| Compound | Symmetry | System | Theory | Result |
|---|---|---|---|---|
| CuAgGeS3 | Cm | -1.5% biaxial strain in the (001) plane | SevenNet-l3i5 (machine-learned potential) | E(ε) − E(0) 2.002 meV per atom; average in-plane stress (tensile positive) -1.040 GPa |
| cubic perovskite SrSiO3 | - | -0.5% biaxial strain in the (001) plane | PET-OMAD-S (machine-learned potential) | E(ε) − E(0) 0.547 meV per atom; average in-plane stress (tensile positive) -1.800 GPa |
| Hf3ZrS5Te3 | P3m1 | +2.4% biaxial strain in the (0001) plane, other dimensions held | r2SCAN+D3(BJ) | E(ε) − E(0) 10.48 meV per atom; average in-plane stress (tensile positive) 2.831 GPa |
| Zn2Hg2SSe3 | P3m1 | +1.6% biaxial strain in the (0001) plane | r²SCAN | E(ε) − E(0) 3.848 meV per atom; average in-plane stress (tensile positive) 1.562 GPa |
| Al2B4As3PSb2 | Cm | +3% uniaxial strain along [010] | PET-OMat-S (machine-learned potential) | E(ε) − E(0) 6.999 meV per atom; applied uniaxial stress (σ > 0 for tension) 4.096 GPa |
| SrLa2Cu3Ag3 | P-62m | -1.6% uniaxial strain along [11-20] | PET-MAD-S 1.6 (machine-learned potential) | E(ε) − E(0) 0.938 meV per atom; applied uniaxial stress (σ > 0 for tension) -0.779 GPa |
| Ba2UZnO6 | Fm-3m | +3% biaxial strain in the (001) plane | SevenNet-0 (machine-learned potential) | E(ε) − E(0) 9.570 meV per atom; average in-plane stress (tensile positive) 3.191 GPa |
| Pb7S5Se2 | C2/m | +1.5% biaxial strain in the (001) plane | r²SCAN | E(ε) − E(0) 3.532 meV per atom; average in-plane stress (tensile positive) 1.355 GPa |